{"formula": "a-In-Zn-O (cation ratio In:Zn = 1:3)", "case": "O atom (bonded to 3 In and 1 Zn; 3.33 Å from the defect) at interstitial H (charge +1; as a hydroxyl; nearest metals Zn at 2.5 Å, Zn at 2.5 Å, Zn at 2.5 Å, Zn at 2.6 Å and Zn at 2.7 Å)", "xc": "r²SCAN", "remark": "such values missed their lab check; a learned potential made the glass", "¹⁷O quadrupole coupling constant (C_Q) [MHz]": -2.14, "ηQ": 0.87}
{"formula": "aqueous-phase deprotonation [Ce(C2HO4)(H2O)7]²⁺ → [Ce(C2O4)(H2O)6]⁺ + H⁺ + H2O", "case": "ligand, in any protonation state: oxalate", "xc": "PBE0-D3(BJ)/SMD//B3LYP-D4 with no outer waters and a literature proton hydration energy", "remark": "the same calculation in ωB97M-V/SMD missed its lab check; the method's mean absolute error on like measurements is 4.1 log units", "acid dissociation constant (pKa) at 25 °C": -1.0}
{"formula": "wurtzite Al0.67Sc0.33N(0001) film sandwiched between two Al(111) electrodes under short-circuit boundary conditions", "case": "8 cation planes thick, ordered alloy with zigzag chains of the rarer cation, fcc Al strained to fit the film, abrupt single-domain model, with 1/3 N removed for each outermost cation at its top interface, polarized toward the top interface, planes counted from the interface that the polarization points away from", "xc": "r2SCAN+rVV10", "remark": "not checked against measurements; an electrode reconstructed", "g(EF) for cation layer 1 [per eV per cation]": 0.030, "g(EF) for cation layer 2 [per eV per cation]": 0.0043, "g(EF) for cation layer 3 [per eV per cation]": 0.00070, "g(EF) for cation layer 4 [per eV per cation]": 0.00028, "g(EF) for cation layer 5 [per eV per cation]": 0.00090, "g(EF) for cation layer 6 [per eV per cation]": 0.0031}
{"formula": "gas-phase dissociative electron attachment e⁻ + Ta(NtBu)F2 → TaF2 + NtBu⁻", "xc": "r2SCAN-D4//ωB97X-D3(BJ)", "remark": "not checked against measurements; a ground state's spin is unsure", "thermochemical reaction threshold ΔE(0 K) [eV]": 5.59}